First-principles data

## SiO2(101) surface (α-cristobalite) bearing 4.9 OH/nm² as single silanols, reaction O-SiHMe2* + O3 → O-SiHMe(OOOMe)* (oxidant's insertion; following O-H* + SiH2Me2 → O-SiHMe2* + H2; the grafted Si is bonded to one O of the surface), 1.63 nm² cell
HSE06-D3(BJ)//r2SCAN+rVV10 results
remark: not checked against measurements
pre-reaction adsorption energy, negative when bound: -0.27 eV
reaction energy at the most stable site found, from separated reactants to product: -3.11 eV

## Si(110), with one H on each top Si atom, etch step (*Si)(*SiH)2Si• + NF3(g) → (*Si)(*SiH)2SiF + NF2(g) (the dangling bond taking F from NF3), 1.25 nm² cell
HSE06-D3(BJ)//r2SCAN+rVV10 with a ωB97M-V cluster correction results
remark: not checked against measurements
initial-state adsorption energy Ead (negative for binding): -0.09 eV
energy of reaction for infinitely separated reactants and products: -3.30 eV
reaction energy from separated reactants to adsorbed products: -3.41 eV
E_des of the gaseous product: 0.11 eV